{"compound": "stibnite Sb₂S₃", "space_group": "Pnma", "system": "Nᵢ defect", "method": "DD-RSH-CAM", "remark": "a lower state may be missing; a charge may not be stable; this method missed its lab check", "transition level ε(4+/3+) measured from the VBM [eV]": 0.43, "transition level ε(4+/3+) measured down from the CBM [eV]": 1.39}
{"compound": "Si", "system": "(C(Si)–S(Si)) defect complex, N↑ − N↓ equivalent to 1 μB at q = +1 and 0 μB at q = 0", "method": "r2SCAN", "remark": "this method missed its lab check", "transition level ε(+/0) measured from the VBM [eV]": 0.20, "donor ionization energy (+/0) [eV]": 0.57}
{"compound": "GaAs", "system": "(N(As)–Sn(Ga)) defect complex, most stable geometry for each charge state", "method": "HSE06", "acceptor ionization energy (0/−) [eV]": 1.10, "pressure coefficient of the (0/-1) charge transition level with respect to the valence band edge [meV/GPa]": 26, "d[E_C − ε(0/-1)]/dP [meV/GPa]": 92}
{"compound": "anatase (TiO₂)", "system": "Cu(Ti) defect, N↑ − N↓ equivalent to 4 μB at q = +1 and 3 μB at q = 0", "method": "DD-r2SCAN", "remark": "the same atoms are lower as another defect; the host itself traps this carrier about as well", "transition level ε(+/0) measured from the VBM [eV]": 0.99, "donor ionization energy (+/0) [eV]": 2.98}